Formula  Case  Functional  Remark  Smallest H-acceptor separation among surface-donated O-H···O hydrogen bonds [Å]  Largest change in O–H bond distance upon adsorption [Å]
H2O/a-SiO2 (2.1 OSiMe3 nm⁻², 2.1 OH nm⁻²)  coverage 0.69 per nm², intact  r²SCAN+rVV10  distant slab atoms move, so it may depend on the cell's size; one small patch, and a learned potential made the glass; the surface is metastable, as it has a lower form  1.68  0.013